{"compound": "In₄Ga₃P₇", "space_group": "R3m", "system": "As(P) defect (site 7 of 7), 1-in-21 replacement", "method": "PBEsol", "remark": "doubtful: it relaxed to a cell whose proportions differ from the given one's by over 8%", "substitution energy [eV]": 0.2}